{"formula": "B1 magnesium oxide", "case": "(B_Mg + Sc_Mg) complex, defect charge +2, Cs point symmetry", "xc": "HSE06 at r2SCAN's lattice", "average distance between the defect B atom and 3 neighboring O atoms [angstrom]": 1.401}